First-principles data

Crystal; System; Theory; Remark; Result
interstitial F in amorphous InGaZnO4 of low density (5.24 g/cm³); at a site where it rests at charge -1 as a fluoride ion, with F bonded to Ga at 2.00 Å, In at 2.13 Å, Fermi level at the conduction band minimum, against ½F2; HSE06 (relaxed in HSE06); "a learned potential made the glass; not checked against measurements; one site in one model"; charged-state formation energy (q = -1) -3.51 eV
CFCO_ads on ruthenium (0001); -; RPBE//rev-vdW-DF2; the same calculation in rev-vdW-DF2 missed its lab check; formation energy relative to H2O(g), CH4(g), HF(g) and H2(g) 4.18 eV
CH3CHC(O)CHCHCCH_ads on molybdenum (110); -; RPBE//rev-vdW-DF2; the same calculation in rev-vdW-DF2 missed its lab check; formation energy w.r.t. CH4(g) + H2O(g) + H2(g) 7.18 eV
BHF adsorbed on Ir(211); -; r²SCAN+rVV10//rev-vdW-DF2; "the same calculation in rev-vdW-DF2 missed its lab check; some starts fell apart, so it may be short-lived"; formation energy w.r.t. BH3(g) + HF(g) + H2(g) -2.90 eV